crystal	system	theory	remark	decadic logarithm of the gas permeability coefficient in mol·m⁻¹·s⁻¹·Pa⁻¹ for that cell at infinite dilution and 25 °C	decadic logarithm of the gas permeability coefficient in mol·m⁻¹·s⁻¹·Pa⁻¹ for that cell at infinite dilution and 200 °C	decadic logarithm of the gas permeability coefficient in mol·m⁻¹·s⁻¹·Pa⁻¹ for that cell at infinite dilution and 400 °C
amorphous phase of Sc2O3	one Ar atom, at one cell's bottleneck, in a ring of 4 Sc and 4 O atoms, centred 1.15 Å from the nearest atom of the undisturbed glass, closest contact Ar to O 2.44 Å	transition-state theory on r2SCAN+rVV10	not checked against measurements; a learned potential made the glass; bonds of the glass change; a lower path may be missing; uncertain by an order of magnitude or more; a real film may be far more permeable	-87.9	-60.7	-47.0